Simulation summary

TaRh (P4/nmm, no. 129), Hf$_{Ta}$, 1/16 substitution
functional: HSE06 hybrid DFT
remark: doubtful: it includes the strain energy of another functional's geometry
substitution energy: -0.1 eV

CrN$_{2}$ (P6$_{3}$/mmc, no. 194), W$_{Cr}$, 1/18 substitution
functional: HSE06 hybrid DFT
substitution energy: -0.4 eV

Cs$_{4}$AuHCl$_{2}$ (P2/m, no. 10), O$_{Cl}$ (site 1 of 2), 1/8 substitution
functional: r2SCAN meta-GGA
substitution energy: 3.1 eV

Ti5In2 (C2/m), Cd substituting for In, 1 in 8
functional: GAM
remark: doubtful: it includes the strain energy of another functional's geometry
substitution energy: 0.8 eV